Crystal & Space group & Theory & Imaginary dielectric function ε$_{2}$ (interband only) at 3 eV & Imaginary dielectric function ε$_{2}$ (interband only) at 5 eV \\
\hline
AlPt$_{3}$Y$_{2}$Si$_{4}$ & P$\bar{4}$m2, No. 115 & r²SCAN & 14 & 8.2 \\